{"compound": "lanthanum disilicate", "space_group": "C2/m", "system": "(110) surface, 11.4 Å film", "method": "hybrid DFT (HSE06)", "theoretical band gap [eV]": 5.36}
{"compound": "SrMg5Se2S4", "space_group": "C2", "method": "DFT (PBEsol)", "theoretical band gap [eV]": 2.57}
{"compound": "ordered Ba₀.₅Ca₀.₅F", "space_group": "R3̄m", "system": "(101̄0) surface, 11.3 Å film", "method": "DFT (r2SCAN)", "theoretical band gap [eV]": 0.00}
{"compound": "lutetium cobalt hydride LuCoH₃", "space_group": "Cmcm", "system": "(100) surface, 3.5 Å film", "method": "hybrid DFT (HSE06)", "theoretical band gap [eV]": 0.90}
{"compound": "Fr4OCl2", "system": "(100) film, about 14 Å thick (on the ordered crystal's own axes), with Rb for the outermost Fr", "method": "DFT (PBEsol)", "theoretical band gap [eV]": 0.41}
{"compound": "Pd-Cu-Ga compound Pd₃CuGa₂", "space_group": "P4/mmm", "system": "(101) surface, 11.7 Å film", "method": "DFT (r2SCAN)", "theoretical band gap [eV]": 0.00}
{"compound": "HfTa2TiSe8", "space_group": "Cm", "system": "sheet, 1 layer", "method": "HSE06+D3(BJ)", "theoretical band gap [eV]": 0.00}
{"compound": "cobalt tellurite", "space_group": "Pnma", "system": "(001) surface, 10.5 Å film", "method": "hybrid DFT (HSE06)", "remark": "not the ground state", "theoretical band gap [eV]": 3.97}
{"compound": "Rh-Co-Ga compound Rh₃CoGa₄", "space_group": "P4/mmm", "method": "PBEsol+DMFT", "theoretical band gap [eV]": 0.00}
{"compound": "mercury selenide", "space_group": "Pmn2₁", "method": "DFT (r2SCAN)", "theoretical band gap [eV]": 0.54, "expt.": "HgSe (F-43m): band gap 0.0 eV (zero-gap material)"}
{"compound": "Mn-Cu-Zn compound MnCu₂Zn₆", "space_group": "C2/m", "system": "(010) surface, 7.6 Å film", "method": "HSE12", "remark": "not the ground state", "theoretical band gap [eV]": 0.00}
{"compound": "Rh-Pt compound Rh₂Pt₇", "space_group": "P3̄1m", "system": "(101̄0) surface, 16.5 Å film", "method": "DFT (r2SCAN)", "theoretical band gap [eV]": 0.00}
{"compound": "ordered Hg₀.₅Zn₀.₅S", "space_group": "Pna2₁", "system": "(010) surface, 11.9 Å film", "method": "HSE12s", "theoretical band gap [eV]": 2.42}
{"compound": "Ba-Cd compound Ba₂Cd", "space_group": "I4/mmm", "system": "(110) surface, 14.8 Å film", "method": "hybrid DFT (HSE06)", "theoretical band gap [eV]": 0.00}
{"compound": "CrMoCN", "space_group": "P3m1", "system": "(112̄0) surface, 4.2 Å film", "method": "hybrid DFT (HSE06)", "theoretical band gap [eV]": 0.00}
{"compound": "Y3As2Bi", "space_group": "P-3m1", "system": "(10-10) surface, 14.3 Å film", "method": "WC", "theoretical band gap [eV]": 0.00}